{"compound": "α-quartz SiO2", "space_group": "P3221", "system": "F on O's site next to interstitial H, charge -1, spin 1/2, about C1 symmetry, nucleus: F with 1 Si at 1.68 Å, part of the defect, 2.79 Å from the atom with the most spin", "method": "HSE", "remark": "this charge is never the stable one", "spin-up minus spin-down electron count in the atom's Voronoi cell [electrons]": 0.040, "p-projected spin magnetization within the atom's PAW sphere [electrons]": 0.021}
{"compound": "amorphous InGaZnO4 (cooled at 3 K/ps)", "system": "In atom (bonded to 6 O; 2.65 Å from the defect) at interstitial H (charge -1; as a hydroxyl; nearest metals In at 2.5 Å, In at 2.5 Å, In at 2.7 Å, Zn at 2.8 Å and Zn at 2.8 Å)", "method": "LAK on r²SCAN geometries", "remark": "such values missed their lab check, which had only other elements; a learned potential made the glass; it may ionize in a larger cell; metals trap two of the electrons, and in HSE06 such forms are almost never as stable as charge +1; includes a lasting rearrangement of the glass; the sign means little, as η is near 1", "QCC C_Q for In-115 [MHz]": -96}